Simulation summary

HfMoSi(1 0 0) surface (Pnma) (terminated by Si over Mo) was studied in DFT-r2SCAN, where its mean tensile surface stress (τ11 + τ22)/2 equals 2.9 N/m.